Within DD-PBE0 on HSE06 geometries, the titanium–silicon complex (Ti_Si–Si_C) in 4H-SiC (4H polytype, charge +1, spin 1/2, on the quasi-cubic site of C and the quasi-cubic site of Si, about C3v symmetry, nucleus: Si with 4 C at 1.89 to 1.90 Å, 3.36 Å from the atom with the most spin) (remark: the isotropic part lacks core polarization) is found to have an isotropic ²⁹Si hyperfine coupling a of -15.8 MHz and an axial ²⁹Si hyperfine coupling b (A∥ = a + 2b) of -0.32 MHz.

The manganese–gallium complex (Mn_i–Ga_Si) in Si (charge +1, spin 5/2, about C3v symmetry, nucleus: Si with 4 Si at 2.35 to 2.36 Å, 4.48 Å from the atom with the most spin, mean of 6 alike) was studied in HSE06 (remark: the isotropic part lacks core polarization), where its isotropic ²⁹Si hyperfine coupling a equals -1.24 MHz and its axial ²⁹Si hyperfine coupling b (A∥ = a + 2b) equals -0.24 MHz.